First-principles data

crystal  system  theory  remark  result
trivalent Ge center back-bonded to two Ge atoms and one O atom near the Ge(001)/Al2O3 interface  0.3 Å into the Ge from interface 2, the lower (001) face of Ge against Al2O3, total charge 0, reaction: Ge-H + H′2 → Ge-H′ + HH′  HSE06 + transition-state theory with a kT/h prefactor  one path at one site in one model; more than one step, with one saddle converged; not checked against measurements  log10 of the zero-point-corrected forward rate per second (at 125 °C) -9.1; log10 of the zero-point-corrected forward rate per second (at 400 °C) 0.1; log10 of the zero-point-corrected reverse rate per second (at 125 °C) -9.1; log10 of the zero-point-corrected reverse rate per second (at 400 °C) 0.1
isolated Co adatom on Cl-terminated Si(100)-(2×1) (one Cl per dimer atom)  -  transition-state theory on PBEsol with r2SCAN+rVV10's prefactor  the same calculation in r2SCAN+rVV10 missed its lab check on barriers; it lies within the top layers, so is no ordinary adatom; the saddle lies beneath the surface; functionals disagree on its spin  rate per path of hopping in the easiest direction (25 °C) 8.2e-11 s⁻¹; rate per path of hopping in the easiest direction (100 °C) 3e-06 s⁻¹; rate per path of hopping in the easiest direction (250 °C) 0.49 s⁻¹; rate per path of hopping in the easiest direction (400 °C) 380 s⁻¹
α-cristobalite SiO2(101) with 4.9 single silanols per nm²  reaction O-GaEt2* + H2 → O-GaHEt* + C2H6 (co-reactant's ligand exchange; following O-H* + GaEt3 → O-GaEt2* + C2H6; the grafted Ga is bonded to one O and one OH of the surface), 1.63 nm² cell  HSE06-D3(BJ)//r2SCAN+rVV10  r2SCAN+rVV10 missed its lab check on barriers  activation barrier (from the adsorbed state) 1.80 eV; transition-state energy (relative to the separated reactants) 1.71 eV; reverse barrier (from the adsorbed products) 2.43 eV; overall barrier (largest rise from any state to a later one, desorption included) 1.80 eV
amorphous ternary oxide containing indium and gallium in a mole ratio of 1 to 2  O atom (bonded to 3 Ga at 1.82 to 1.92 Å), defect-free, melt-quenched sample 5  HSE06 on r2SCAN geometries  such values missed their lab check; a learned potential made the glass  quadrupole coupling C_Q of ¹⁷O 5.22 MHz